Calculated properties

With DFT-r2SCAN, we obtain for V5Al17 (No. 139) a calculated bandgap energy of 0.00 eV.
With DFT-r2SCAN, we obtain for RbV3W6Si18N36 (No. 187) a shear modulus of 46 GPa and a Young's modulus of 116 GPa.
Calculations on NiTi11O24 (No. 12) with DFT-r2SCAN yield a ΔHf of -3.09 eV/atom.
With G₀W₀@r²SCAN, we obtain for KBa2AsO (No. 62) a calculated Eg (G0W0) of 1.84 eV.
With r²SCAN+rVV10, we obtain for BiAlS3 (Cm) an exfoliation energy per unit area of 29.1 meV Å⁻².
Calculations on LaC6 (No. 194) with DFT-PBEsol yield a ΔHf of -0.17 eV/atom.
Calculations on Zn5Al3CrTa3N12 (No. 7) with DFT-HSE06 yield a calculated bandgap energy of 1.70 eV.
With r²SCAN+rVV10, we obtain for Rb4MgO3 (P-1) a magnetization M of 0.00 Bohr magnetons per atom.
With r²SCAN+rVV10, we obtain for the Cs2PdBi2(100) surface (No. 64) an ionization potential of 2.35 eV.
Calculations on interstitial H in TiO2-II (Pbcn) with the study of a defect in HSE06 (with r²SCAN+rVV10's lattice and size correction) yield a HSE06 donor level of Hi below the conduction band minimum of 0.54 eV, a HSE06 depth of the defect's deepest level from the nearer band edge of 0.54 eV and a HSE06 ΔE_form(H_i, q = +1) at the top of the valence band with the chemical potential taken from H2 gas of -2.45 eV.
With r²SCAN+U, we obtain for Na2WO4 (No. 227) a bulk modulus K of 60 GPa.
With DFT-r2SCAN, we obtain for ZrSiO (No. 63) a cell volume per atom of 14.4 Å³/atom.
Calculations on ZnBeSe2 (No. 122) with DFT-r2SCAN yield a ΔHf of -0.88 eV/atom.
With DFT-r2SCAN, we obtain for Hg3Zn3Se4S2 (No. 122) a bulk modulus K of 60 GPa.
With DFT-r2SCAN, we obtain for BaThRu2Si2 (No. 51) a shear modulus of 32 GPa and a Young's modulus of 77 GPa.
With DFT-r2SCAN, we obtain for H-phase Ti2AlN a cell volume per atom of 13.1 Å³/atom.